First-principles data

| crystal | symmetry | method | K_0 [GPa] |
|---|---|---|---|
| CsK3I2Br2 | I4/mmm | PET-OMat-S+D3(BJ) (machine-learned potential) | 13 |